bare β-Ga2O3(010), reaction Ga* + Hacac(g) → Ga(acac)* + H* (on O) at a top Ga atom (originally bonded to 3 O), 1.37 nm² cell
functional: r²SCAN+rVV10
remark: not checked against measurements; the surface is metastable, as it has a lower form
reaction energy of the ligand's uptake: -3.84 eV

ZrF4(100) in the β phase, reaction Zr(tfac)3* + F* + Htfac(g) → Zr(tfac)4* + HF(g) (tfac = trifluoroacetylacetonate) at a top Zr atom (originally bonded to 6 F), surface unit cell of 1.54 nm²
functional: HSE06-D3(BJ)//r²SCAN+rVV10
remark: not checked against measurements; a state may be metastable; crowded by its periodic images
reaction energy of the ligand's uptake: 0.93 eV

fluorinated bixbyite In2O3(111), with 3.4 F per nm², reaction In(CH3COO)* + F* + CH3COOH(g) → In(CH3COO)2* + HF(g) at a top In atom (originally bonded to 3 O and 3 F), 1.78 nm² cell
functional: rev-vdW-DF2//r²SCAN+rVV10
remark: not checked against measurements; a state may be metastable
reaction energy of the ligand's uptake: 0.00 eV

BaF2(111) facet, reaction Ba* + F* + C2H6(g) → Ba(C2H5)* + HF(g) at a top Ba atom (originally bonded to 7 F), surface unit cell of 1.48 nm²
functional: ωB97M-V//r²SCAN+rVV10
remark: not checked against measurements
reaction energy of the ligand's uptake: 3.19 eV

F-covered GaN(0001) having three F atoms for each four uppermost Ga, reaction Ga* + F* + H2(g) → GaH* + HF(g) at a top Ga atom (originally bonded to 3 N and 3 F), surface unit cell of 1.40 nm²
functional: r²SCAN+rVV10
remark: not checked against measurements; the polar slab has an unscreened field
reaction energy of the ligand's uptake: 0.95 eV

CuCl(110) facet, reaction Cu(SMe2)* + SMe2(g) → Cu(SMe2)2* at a top Cu atom (originally bonded to 3 Cl), surface unit cell of 1.60 nm²
functional: RPBE//r²SCAN+rVV10
remark: not checked against measurements; the whole slab distorted, so it may not be the real surface
reaction energy of the ligand's uptake: 0.01 eV

α-AlF3(11-20), reaction Al(NMe2)2* + F* + Ga(NMe2)3(g) → Al(NMe2)3* + GaF(NMe2)2(g) at a top Al atom (originally bonded to 5 F), 1.39 nm² cell
functional: RPBE//r²SCAN+rVV10
remark: not checked against measurements; a state may be metastable
reaction energy of the ligand's uptake: 1.50 eV

GaF3(01-12) slab with one more GaF3 unit, reaction Ga(HCOO)* + F* + HCOOH(g) → Ga(HCOO)2* + HF(g) at the added Ga atom (originally bonded to 6 F), surface unit cell of 2.01 nm²
functional: ωB97M-V//r²SCAN+rVV10
remark: not checked against measurements; a state may be metastable
reaction energy of the ligand's uptake: -0.65 eV

fluorinated m-ZrO2(-111), F areal density 18.0 × 10¹⁴ cm⁻², reaction ZrI3* + F* + HI(g) → ZrI4* + HF(g) at a top Zr atom (originally bonded to 6 F; already out on the surface, 6.4 Å from its lattice site), rebuilt surface, 1.33 nm² simulation cell
functional: ωB97M-V//r²SCAN+rVV10
remark: not checked against measurements; a state may be metastable; includes a rearrangement of the surface; the surface has many rebuilt forms, and lower ones may exist; the surface is metastable, as it has a lower form
reaction energy of the ligand's uptake: 0.48 eV

ZnF2(101), reaction Zn* + F* + Sn(acac)2(g) → Zn(acac)* + SnF(acac)(g) at a top Zn atom (originally bonded to 5 F), 1.32 nm² cell
functional: HSE06-D3(BJ)//r²SCAN+rVV10
remark: not checked against measurements
reaction energy of the ligand's uptake: -0.71 eV

MgCl2(10-14) facet, reaction Mg(tfac)* + Cl* + Htfac(g) → Mg(tfac)2* + HCl(g) (tfac = trifluoroacetylacetonate) at a top Mg atom (originally bonded to 5 Cl), surface unit cell of 1.56 nm²
functional: HSE06-D3(BJ)//r²SCAN+rVV10
remark: not checked against measurements
reaction energy of the ligand's uptake: -0.04 eV

MnCl2(10-14) facet, reaction Mn(CH3CN)* + CH3CN(g) → Mn(CH3CN)2* at a top Mn atom (originally bonded to 5 Cl), surface unit cell of 1.58 nm²
functional: HSE06-D3(BJ)//r²SCAN+rVV10
remark: not checked against measurements; a state may be metastable
reaction energy of the ligand's uptake: -0.55 eV

fluorinated (0001)-oriented alpha-phase Al2O3, fluorine areal density 10.2×10¹⁴ cm⁻², reaction Al(CH3COO)2* + F* + CH3COOH(g) → Al(CH3COO)3* + HF(g) at a top Al atom (originally bonded to 3 F and 3 O), rebuilt surface, 1.37 nm² simulation cell
functional: RPBE//r²SCAN+rVV10
remark: not checked against measurements; the surface has many rebuilt forms, and lower ones may exist
reaction energy of the ligand's uptake: 0.78 eV

CuCl2(001) facet, reaction Cu(CNCH3)* + CNCH3(g) → Cu(CNCH3)2* at a top Cu atom (originally bonded to 4 Cl), surface unit cell of 1.67 nm²
functional: RPBE//r²SCAN+rVV10
remark: not checked against measurements; a lower magnetic state may exist; a state may be metastable; a structure isn't fully relaxed; another spin state is close in energy; includes a change of distant moments; its electronic state is in doubt
reaction energy of the ligand's uptake: 0.37 eV

CoCl2(10-14) slab with one more CoCl2 unit, reaction Co* + Cl* + HCOOH(g) → Co(HCOO)* + HCl(g) at the added Co atom (originally bonded to 4 Cl), surface unit cell of 1.49 nm²
functional: RPBE//r²SCAN+rVV10
remark: not checked against measurements; its electronic state is in doubt
reaction energy of the ligand's uptake: 0.11 eV

ZrF4(-111) in the β phase, reaction Zr* + F* + SiH4(g) → ZrH* + SiH3F(g) at a top Zr atom (originally bonded to 6 F), surface unit cell of 1.80 nm²
functional: RPBE//r²SCAN+rVV10
remark: not checked against measurements
reaction energy of the ligand's uptake: 1.01 eV

SnF4(001) facet, reaction Sn(CF3COO)* + F* + CF3COOH(g) → Sn(CF3COO)2* + HF(g) at a top Sn atom (originally bonded to 6 F), surface unit cell of 1.65 nm²
functional: HSE06-D3(BJ)//r²SCAN+rVV10
remark: not checked against measurements; a state may be metastable
reaction energy of the ligand's uptake: 0.59 eV

unpassivated MgO(100) surface, reaction MgCl2* + N2H4(g) → MgCl2(N2H4)* at a top Mg atom (originally bonded to 5 O), surface unit cell of 1.41 nm²
functional: ωB97M-V//r²SCAN+rVV10
remark: not checked against measurements; a state may be metastable
reaction energy of the ligand's uptake: -1.14 eV

LaCl3(10-10) facet, reaction La(SCH3)2* + Cl* + CH3SH(g) → La(SCH3)3* + HCl(g) at a top La atom (originally bonded to 8 Cl), surface unit cell of 1.96 nm²
functional: r²SCAN+rVV10
remark: not checked against measurements
reaction energy of the ligand's uptake: 0.47 eV

bare anatase TiO2(101), reaction Ti* + Htfac(g) → Ti(tfac)* + H* (on O) (tfac = trifluoroacetylacetonate) at a top Ti atom (originally bonded to 5 O), surface unit cell of 1.55 nm²
functional: RPBE//r²SCAN+rVV10
remark: not checked against measurements
reaction energy of the ligand's uptake: 0.30 eV

amorphous form of HfOF2, reaction Hf(py)* + pyridine(g) → Hf(py)2* (py = pyridine) at a top Hf atom (originally bonded to 6 F), surface unit cell of 1.39 nm²
functional: HSE06-D3(BJ)//r²SCAN+rVV10
remark: not checked against measurements; a state may be metastable; one site of one small amorphous model
reaction energy of the ligand's uptake: -1.67 eV

SrF2(111) facet, reaction Sr* + PMe3(g) → Sr(PMe3)* at a top Sr atom (originally bonded to 7 F), surface unit cell of 1.29 nm²
functional: ωB97M-V//r²SCAN+rVV10
remark: not checked against measurements
reaction energy of the ligand's uptake: -0.53 eV

LaF3(0001) facet, reaction La(SCH3)* + F* + CH3SH(g) → La(SCH3)2* + HF(g) at a top La atom (originally bonded to 9 F), surface unit cell of 1.33 nm²
functional: HSE06-D3(BJ)//r²SCAN+rVV10
remark: not checked against measurements
reaction energy of the ligand's uptake: 0.41 eV

MgF2(110) facet, reaction Mg(NH2)* + F* + NH3(g) → Mg(NH2)2* + HF(g) at a top Mg atom (originally bonded to 5 F), surface unit cell of 1.58 nm²
functional: ωB97M-V//r²SCAN+rVV10
remark: not checked against measurements; a state may be metastable
reaction energy of the ligand's uptake: 1.78 eV